SrCuGa2Sn [Imm2] (in the unit cell of SrAuGa2Sn) was studied in LDA, where its density of states within about 0.2 eV of the Fermi energy equals 0.352 states/eV per atom.